cyclo[C(CHC)CHCCHCHCH]* + * → cyclo[C(CHC)CCCHCHCH]* + H* over Ru(10-11) / optB88-vdW//rev-vdW-DF2 (remark: not checked against measurements) / reaction energy (each species adsorbed separately) -0.15 eV
MoCl5* + AlH3* → AlH3Cl* + MoCl4* on Mo(110) / optB88-vdW//rev-vdW-DF2 (remark: this method puts whole depositions too far uphill; a bond is so stretched that an adsorbate may be little more than its pieces) / reaction energy (each species adsorbed separately) -0.91 eV